Simulation summary

a-HfO2 (6.7 OH/nm²), bis(ethylcyclopentadienyl)ruthenium adsorbed on a full inhibitor layer of acetic acid (bound by AcOH + OH* → C2H3O2* + H2O; 6.7 per nm²), less one molecule per cell,, 1.19 nm² supercell, gas pressure 10 Pa / transition-state theory on ωB97M-V//r2SCAN+rVV10 (remark: not checked against measurements; one patch of a glass that a learned potential made; with estimated vibrations) / log10 of the equilibrium site occupancy (fraction of sites) by the intact molecule at 250 °C, neglecting reactions: -7.8